{"compound": "Ge2SeS", "space_group": "Cm", "method": "DFT-LDA", "remark": "doubtful: it includes the strain energy of another functional's geometry", "energy of mixing from GeSe and GeS in the R-3m structure [meV/atom]": 1.246}